## CaY2Cu2Al7 (R-3m, No. 166), Cd-for-Al substitution (6-fold site), on 1 of 28 sublattice sites
PBEsol results
energy of substitution: 0.5 eV

## naquite (FeSi)
Hartree-Fock results
remark: doubtful
calculated largest gap near E_F: 4.390 eV
calculated electronic gap between occupied and empty levels: 4.390 eV
experiment: band gap 0.06 eV (cubic, approximate, below 100 K; gap closes at higher temperature)

## LaPd2Sn2 (C2/m), (010) surface, 13.6 Å film
r2SCAN results
work function: 4.0 eV

## Sc5ZrN6 (C2/m, No. 12)
PBEsol results
frequency of the lowest Γ-point optical mode (negative values denote imaginary frequencies): 205.5 cm^-1